{"formula": "Ca2PtO4", "sg": "Pbam", "xc": "HISS+SOC", "calculated bandgap [eV]": 3.85}
{"formula": "MgCd4Te5", "sg": "R3m", "case": "Se substituting for Te (site 5 of 5), 1 in 20", "xc": "DFT (LDA)", "remark": "doubtful: it includes the strain energy of another functional's geometry", "substitution energy E_sub [eV]": -0.37}